Calculated properties

formula; space group; case; functional; result; experiment
Be3N4Te; I-42m, no. 121; -; DFT-r2SCAN; formation energy per atom -0.49 eV/atom; -
Ag2BeSiTe4; I-4, no. 82; carriers: holes; DFT-HSE06; "minimum effective mass of holes over all directions at the HSE06 level 0.28 m0; HSE06-calculated hole mass m_h along the highest-mass direction 0.51 m0; assured hole density-of-states effective mass (HSE06) 0.39 m0; p-type Fermi surface complexity factor calculated with the HSE06 hybrid functional 0.9; assured HSE06 complexity factor for holes 0.9; minimum same-k energy spacing between the topmost valence band and the next near the valence band maximum in HSE06 0.14 eV"; -
Ni5IrTe4; Pm, no. 6; -; DFT-r2SCAN; formation energy per atom -0.10 eV/atom; -
Al6As4S3; Cmc21, no. 36; (310) surface; r2SCAN+rVV10; surface formation energy 0.76 J/m2; -
CaHgF4; P4/mmm; interstitial H; the study of a defect in HSE06 (with r2SCAN+rVV10's lattice and size correction); HSE06 formation energy of H_i⁺ at the VBM (H2 gas reference) -2.37 eV; -
Ca2SnGeS4; P31, no. 144; -; DFT-r2SCAN; total magnetic moment per atom 0.00 μB/atom; -
Tl2YSb4O12Cl; P-31c; -; DFT-HSE06; calculated direct band gap 2.70 eV; -
Hf3Ti2N6; P63/mmc, no. 194; -; DFT-r2SCAN; formation energy per atom -1.79 eV/atom; -
Be(HCO3)2; C2/c; -; r2SCAN+rVV10; cell volume per atom 9.1 Å3/atom; -
Sr2La2Mg2TaSbO12; P1, no. 1; -; DFT-HSE06; total magnetic moment per atom 0.00 μB/atom; -
Rh4Pt2Be5; I4mm, no. 107; -; DFT (LDA); cell volume per atom 10.7 Å3/atom; -
Al2SiO5; Pnnm; -; DFT-HSE06; calculated bandgap energy 6.83 eV; band gap = 9.2 eV (andalusite, 300 K, normal-incidence specular reflectance)